Simulation summary

PBEsol with a finer k-mesh on r2SCAN+rVV10 geometries gives a wurtzite Al0.67Sc0.33N(0001) thin-film capacitor with its top and bottom Pt(111) electrodes shorted together (8 cation planes thick, ordered alloy with zigzag chains of the rarer cation, fcc Pt strained to fit the film, abrupt single-domain model, polarized from bottom to top, with one added H atom in the top electrode, one per 55 Å², neutral cell) (remark: not checked against measurements) an uncorrected E_form of the added H (reference H2, 0 K) of 0.00 eV.